First-principles data

We ran LAK on r²SCAN geometries on an O vacancy holding one H (charge 0; as H on metal; the missing O was bonded to 2 Ga and 1 Zn; nearest metals Ga at 1.7 Å, Zn at 1.9 Å, Ga at 2.3 Å, Zn at 3.0 Å and In at 3.4 Å) in a-In–Ga–Zn–O with cation ratio In:Ga:Zn = 2:1:2 (remark: not checked against measurements; a learned potential made the glass; it may ionize in a larger cell; this form is never the stable one in HSE06) and found that its rms EPR linewidth ΔB<sub>rms</sub> (whole pattern, In, Ga and H hyperfine structure) is 132.8 mT, its rms width of the whole ESR spectrum from In, Ga and H hyperfine coupling with the dominant nucleus omitted is 27.1 mT and its participation ratio (PR) of the spin density as a fraction of a roughly 160-atom cell is 0.030. When an O vacancy holding one H (charge 0; as H on metal; the missing O was bonded to 2 Ga and 1 Zn; nearest metals Zn at 1.8 Å, Ga at 2.0 Å, Ga at 2.8 Å, Ga at 3.7 Å and Ga at 4.0 Å) in amorphous InGaZnO<sub>4</sub> with a low mass density of 5.24 g cm⁻³ is calculated with r2SCAN (remark: not checked against measurements; a learned potential made the glass; this form is never the stable one in HSE06), the rms EPR linewidth ΔB<sub>rms</sub> (whole pattern, In, Ga and H hyperfine structure) is 664.3 mT, the rms width of the whole ESR spectrum from In, Ga and H hyperfine coupling with the dominant nucleus omitted is 15.5 mT and the participation ratio (PR) of the spin density as a fraction of a roughly 170-atom cell is 0.023. When an O vacancy (charge +1; the missing O was bonded to 2 In, 1 Ga and 1 Zn; nearest metals Ga at 2.2 Å, Zn at 2.2 Å, In at 2.4 Å, In at 2.7 Å and In at 3.2 Å) in amorphous In-Ga-Zn oxide (In:Ga:Zn = 2:1:1) is calculated with r2SCAN (remark: not checked against measurements; a learned potential made the glass; this form is never the stable one in HSE06), the rms EPR linewidth ΔB<sub>rms</sub> (whole pattern, In, Ga and H hyperfine structure) is 389.3 mT, the rms width of the whole ESR spectrum from In, Ga and H hyperfine coupling with the dominant nucleus omitted is 33.0 mT and the participation ratio (PR) of the spin density as a fraction of a roughly 170-atom cell is 0.041. When an O vacancy holding one H (charge 0; as H on metal; the missing O was bonded to 1 Ga and 2 Zn; nearest metals Zn at 1.6 Å, Ga at 1.9 Å, Zn at 1.9 Å, Ga at 3.3 Å and Ga at 3.4 Å) in a-GaZnO (Ga:Zn = 1:1) is calculated with r2SCAN (remark: not checked against measurements; a learned potential made the glass; this form is never the stable one in HSE06), the rms EPR linewidth ΔB<sub>rms</sub> (whole pattern, In, Ga and H hyperfine structure) is 124.2 mT, the rms width of the whole ESR spectrum from In, Ga and H hyperfine coupling with the dominant nucleus omitted is 6.9 mT and the participation ratio (PR) of the spin density as a fraction of a roughly 160-atom cell is 0.033.